Calculated properties

TiAuInGa [Pmmm, orthorhombic]
functional: r2SCAN
computed band-gap energy: 0.00 eV

FeCo2Pt [P4/mmm]
functional: optB88-vdW
volume: 12.4 Å³/atom